First-principles data

At the GGA-PBE level, Pb3HfTi2O9 (Cmmm) (remark: doubtful) shows a hole mass (harmonic mean over directions) of 0.450 m_e.